Calculated properties

With r2SCAN, we obtain for a neutral Ga vacancy (site 3 of 5) in Sc3ZrGa12 [P4/mmm] (32-atom cell, from the pure elements) an E_form of 0.6 eV.

With r2SCAN, we obtain for cadmium on the gallium site in BaSbGaS4 [No. 11] (1 out of 4) a theoretical maximum bandgap in the neighbourhood of the Fermi energy of 2.172 eV and a theoretical ε(lowest unoccupied) − ε(highest occupied) of 0.000 eV.

Calculations on ordered TiAgCuAl0.25Ga0.75 [No. 215] with PBEsol yield a V/N of 15 Å^3/atom.

With LDA, we obtain for Al substituting for Ge (next to 2 Si and 2 Sn) in Sn3Ge2Si7 [Pm] (1 in 4) (remark: doubtful: it includes the strain energy of another functional's geometry) an energy of substitution of 0.4 eV.